Calculated properties

1. MgSO4·H2O (C2/c, monoclinic): DD-r2SCANH Eg^dir − Eg (DD-r2SCANH) 0.00 eV
2. Fr2NaSbCl6 (Fm-3m): DD-r2SCANH with spin-orbit coupling Eg^dir − Eg (DD-r2SCANH) 0.20 eV
3. AlAuS2 (R-3m, rhombohedral): DD-r2SCANH with spin-orbit coupling Eg^dir − Eg (DD-r2SCANH) 0.41 eV
4. beta-B2O3: DD-r2SCANH Eg^dir − Eg (DD-r2SCANH) 0.22 eV
5. Pt2HfO6 (P-31m): DD-r2SCANH with spin-orbit coupling Eg^dir − Eg (DD-r2SCANH) 0.00 eV
6. glaserite-type Rb3LuP2O8: DD-r2SCANH with spin-orbit coupling Eg^dir − Eg (DD-r2SCANH) 0.19 eV
7. CsLuHf2O6 (P-3m1): DD-r2SCANH with spin-orbit coupling Eg^dir − Eg (DD-r2SCANH) 0.19 eV
8. AlKO2 (I-42d, tetragonal): DD-r2SCANH Eg^dir − Eg (DD-r2SCANH) 0.00 eV
9. K3ZnPH2 (R3m): DD-r2SCANH with spin-orbit coupling Eg^dir − Eg (DD-r2SCANH) 0.07 eV
10. PTeO4F (Cc, monoclinic): DD-r2SCANH with spin-orbit coupling Eg^dir − Eg (DD-r2SCANH) 0.10 eV
11. ZnLiN (F-43m, cubic): DD-r2SCANH with spin-orbit coupling Eg^dir − Eg (DD-r2SCANH) 0.00 eV
12. inverse spinel TiMg2O4 (Imma, orthorhombic): DD-r2SCANH Eg^dir − Eg (DD-r2SCANH) 0.04 eV
13. BeP2O6 (P6_222, hexagonal): DD-r2SCANH Eg^dir − Eg (DD-r2SCANH) 0.03 eV
14. TiP2S6 (R3, rhombohedral): DD-r2SCANH Eg^dir − Eg (DD-r2SCANH) 0.07 eV
15. ReNbLa2N6 (R3, rhombohedral): DD-r2SCANH with spin-orbit coupling Eg^dir − Eg (DD-r2SCANH) 0.17 eV
16. α-berlinite (AlPO4): DD-r2SCANH Eg^dir − Eg (DD-r2SCANH) 0.12 eV